Calculated properties

the gas-phase dissociative ionization e⁻ + V(NtBu)Br3 → V(NtBu)Br2 + Br⁺ + 2 e⁻ was studied in r2SCAN-D4//ωB97X-D3(BJ) (remark: not checked against measurements; the double hybrid and the other functionals disagree), where its E$_{th}$ (thermochemical, 0 K) equals 15.03 eV.
the gas-phase dissociative ionization e⁻ + AsMe2(SiMe3) → AsMe2 + SiMe3⁺ + 2 e⁻ was studied in PBE0-D3(BJ)//ωB97X-D3(BJ) (remark: not checked against measurements), where its E$_{th}$ (thermochemical, 0 K) equals 9.01 eV.
Within ωB97M-V//ωB97X-D3(BJ), the gas-phase dissociative electron attachment e⁻ + MoCl5(NiPr2) → MoCl5⁻ + NiPr2 (remark: not checked against measurements; far from the other functionals; spin-contaminated) is found to have an E$_{th}$ (thermochemical, 0 K) of -3.31 eV.
Within CCSD(T)//ωB97X-D3(BJ), the gas-phase ion-pair formation e⁻ + SiH2(NMe2)2 → SiH2(NMe2)⁻ + NMe2⁺ (rearranged) + e⁻ (remark: not checked against measurements) is found to have an E$_{th}$ (thermochemical, 0 K) of 8.62 eV.
Within B2GP-PLYP-D3(BJ)//ωB97X-D3(BJ), the gas-phase dissociative ionization e⁻ + S(NEt2)2 → S(NEt2)⁺ + NEt2 + 2 e⁻ (remark: not checked against measurements) is found to have an E$_{th}$ (thermochemical, 0 K) of 9.34 eV.
Within CCSD(T)//ωB97X-D3(BJ), the gas-phase dissociative ionization e⁻ + Hf(MeCp)Me → HfMe + MeCp⁺ + 2 e⁻ (remark: not checked against measurements; a ground state's spin is unsure) is found to have an E$_{th}$ (thermochemical, 0 K) of 12.38 eV.
Within B2GP-PLYP-D3(BJ)//ωB97X-D3(BJ), the gas-phase dissociative ionization e⁻ + Pt(CO)2(thf) → Pt(CO)(thf) + CO⁺ + 2 e⁻ (thf: tetrahydrofuran) (remark: not checked against measurements) is found to have an E$_{th}$ (thermochemical, 0 K) of 14.85 eV.
Within ωB97M-V//ωB97X-D3(BJ), the gas-phase dissociative electron attachment e⁻ + NbF5(PMe3) → NbF4(PMe3)⁻ + F (remark: not checked against measurements) is found to have an E$_{th}$ (thermochemical, 0 K) of 4.37 eV.
the gas-phase dissociative electron attachment e⁻ + InCp3 → InCp2⁻ + Cp was studied in r2SCAN-D4//ωB97X-D3(BJ) (remark: not checked against measurements), where its E$_{th}$ (thermochemical, 0 K) equals -0.84 eV.
the gas-phase dissociative electron attachment e⁻ + YEt2(NH2) → YEt(NH2)⁻ + C2H5 was studied in PBE0-D3(BJ)//ωB97X-D3(BJ) (remark: not checked against measurements), where its E$_{th}$ (thermochemical, 0 K) equals 1.86 eV.
the gas-phase dissociative ionization e⁻ + MnCp(NH2) → MnCp + NH2⁺ + 2 e⁻ was studied in CCSD(T)//ωB97X-D3(BJ) (remark: not checked against measurements), where its E$_{th}$ (thermochemical, 0 K) equals 14.43 eV.
Within CCSD(T)//ωB97X-D3(BJ), the gas-phase dissociative electron attachment e⁻ + VCpF → VF⁻ + Cp (remark: not checked against measurements) is found to have an E$_{th}$ (thermochemical, 0 K) of 3.82 eV.
the gas-phase dissociative ionization e⁻ + W(CO)4(py) → W(CO)4⁺ + pyridine + 2 e⁻ (py: pyridine) was studied in B2GP-PLYP-D3(BJ)//ωB97X-D3(BJ) (remark: not checked against measurements), where its E$_{th}$ (thermochemical, 0 K) equals 10.26 eV.
the gas-phase ion-pair formation e⁻ + Sc(OMe)3 → Sc(OMe)2⁺ + OCH3⁻ + e⁻ was studied in CCSD(T)//ωB97X-D3(BJ) (remark: not checked against measurements), where its E$_{th}$ (thermochemical, 0 K) equals 9.23 eV.
the gas-phase dissociative ionization e⁻ + Co(tBu-dad)2 → Co(tBu-dad) + tBu-dad⁺ + 2 e⁻ (tBu-dad: 1,4-di-tert-butyl-1,4-diazabutadiene) was studied in PBE0-D3(BJ)//ωB97X-D3(BJ) (remark: not checked against measurements; a ground state's spin is unsure), where its E$_{th}$ (thermochemical, 0 K) equals 11.63 eV.
Within PBE0-D3(BJ)//ωB97X-D3(BJ), the gas-phase dissociative electron attachment e⁻ + Pt(OH)(Me-amd) → Pt(OH) + Me-amd⁻ (Me-amd: N,N'-dimethylacetamidinato) (remark: not checked against measurements) is found to have an E$_{th}$ (thermochemical, 0 K) of 2.27 eV.
Within CCSD(T)//ωB97X-D3(BJ), the gas-phase dissociative ionization e⁻ + AuMe3(PMe3) → AuMe2(PMe3)⁺ + CH3 + 2 e⁻ (remark: not checked against measurements) is found to have an E$_{th}$ (thermochemical, 0 K) of 8.32 eV.
the gas-phase reaction e + Fe(CO)$_4$(N$_2$) → CO⁺ + Fe(CO)$_3$(N$_2$) + 2e was studied in r2SCAN-D4//ωB97X-D3(BJ) (remark: the double hybrid and the other functionals disagree), where its E$_{th}$ (thermochemical, 0 K) equals 15.35 eV.
Within r2SCAN-D4//ωB97X-D3(BJ), the gas-phase dissociative ionization e⁻ + AlMe2(NC4H8) → AlMe(NC4H8)⁺ + CH3 + 2 e⁻ (ligand: pyrrolidino) (remark: not checked against measurements) is found to have an E$_{th}$ (thermochemical, 0 K) of 9.54 eV.
the gas-phase dissociative electron attachment e⁻ + Ni(CO)(PMe3) → Ni(CO)⁻ + PMe3 was studied in CCSD(T)//ωB97X-D3(BJ) (remark: not checked against measurements; some of this molecule's thresholds have a large triples correction), where its E$_{th}$ (thermochemical, 0 K) equals 1.35 eV.
Within B2GP-PLYP-D3(BJ)//ωB97X-D3(BJ), the gas-phase dissociative electron attachment e⁻ + SbCl2(OtBu) → SbCl(OtBu) + Cl⁻ (remark: not checked against measurements) is found to have an E$_{th}$ (thermochemical, 0 K) of -0.04 eV.
the gas-phase dissociative ionization e⁻ + SiCl(NMe2) → SiCl + NMe2⁺ (rearranged) + 2 e⁻ was studied in CCSD(T)//ωB97X-D3(BJ) (remark: not checked against measurements), where its E$_{th}$ (thermochemical, 0 K) equals 9.83 eV.
the gas-phase dissociative ionization e⁻ + Ti(C5Me5)H3 → TiH3⁺ (rearranged) + C5Me5 + 2 e⁻ was studied in PBE0-D3(BJ)//ωB97X-D3(BJ) (remark: not checked against measurements), where its E$_{th}$ (thermochemical, 0 K) equals 10.87 eV.
Within CCSD(T)//ωB97X-D3(BJ), the gas-phase ion-pair formation e⁻ + CoCl2(NCMe) → CoCl(NCMe)⁺ + Cl⁻ + e⁻ (NCMe: acetonitrile) (remark: not checked against measurements) is found to have an E$_{th}$ (thermochemical, 0 K) of 7.12 eV.
Within r2SCAN-D4//ωB97X-D3(BJ), the gas-phase ion-pair formation e⁻ + W(O)Et4 → WEt4⁺ (rearranged) + O⁻ + e⁻ (remark: not checked against measurements) is found to have an E$_{th}$ (thermochemical, 0 K) of 11.11 eV.
the gas-phase dissociative ionization e⁻ + Cu(nacnac)(NCMe) → Cu(nacnac)⁺ + MeCN + 2 e⁻ (NCMe: acetonitrile, nacnac: N,N'-dimethyl-2,4-pentanediiminato) was studied in ωB97M-V//ωB97X-D3(BJ) (remark: not checked against measurements), where its E$_{th}$ (thermochemical, 0 K) equals 7.48 eV.
Within CCSD(T)//ωB97X-D3(BJ), dissociative electron ionisation of an isolated TaClBr$_4$ molecule giving neutral TaBr$_4$, Cl⁺ and 2 outgoing electrons (remark: not checked against measurements) is found to have an E$_{th}$ (thermochemical, 0 K) of 16.38 eV.
Within B2GP-PLYP-D3(BJ)//ωB97X-D3(BJ), the gas-phase dissociative ionization e⁻ + LaCl3(py) → LaCl3 + pyridine⁺ + 2 e⁻ (py: pyridine) (remark: not checked against measurements) is found to have an E$_{th}$ (thermochemical, 0 K) of 10.64 eV.
the gas-phase dissociative ionization e⁻ + AlCl2(iPr-amd) → AlCl(iPr-amd) + Cl⁺ + 2 e⁻ (iPr-amd: N,N'-diisopropylacetamidinato) was studied in ωB97M-V//ωB97X-D3(BJ) (remark: not checked against measurements), where its E$_{th}$ (thermochemical, 0 K) equals 18.49 eV.
Within CCSD(T)//ωB97X-D3(BJ), the gas-phase DEA reaction NbF$_5$(PH$_3$) + e⁻ → NbF$_4$(PH$_3$)⁻ + F (remark: not checked against measurements; a ground state's spin is unsure) is found to have an E$_{th}$ (thermochemical, 0 K) of 4.16 eV.
gas-phase e⁻ + MoO$_2$Cl$_2$(OC4H8) → [MoO$_2$Cl$_2$]⁺ + OC4H8 + 2 e⁻ (thf: tetrahydrofuran) was studied in B2GP-PLYP-D3(BJ)//ωB97X-D3(BJ) (remark: not checked against measurements), where its E$_{th}$ (thermochemical, 0 K) equals 12.61 eV.
the gas-phase reaction e + FeI$_2$(CO)$_2$ → CO⁺ + FeI$_2$(CO) + 2e was studied in CCSD(T)//ωB97X-D3(BJ) (remark: not checked against measurements; a ground state's spin is unsure), where its E$_{th}$ (thermochemical, 0 K) equals 14.64 eV.